DFT results

PBEsol gives Co substituting for Cu (6-fold site) in CaCu4P2 (R-3m) (1 in 16) a substitution energy of 0.11 eV. r²SCAN predicts that Ta-site Hf in LiTaCoGa (F4̄3m) (1 out of 8) has a substitution energy of -0.05 eV. LAK gives Ag-site Pd (site 2 of 4) in Ag₉Ga₂Sn (P4/mmm) (1 out of 18) (remark: doubtful: it includes the strain energy of another functional's geometry) a substitution energy of -0.81 eV. SOGGA11 predicts that Ni-site Bi in CaF2-type nickel disilicide (1 out of 16) (remark: doubtful) has a substitution energy of 4.48 eV.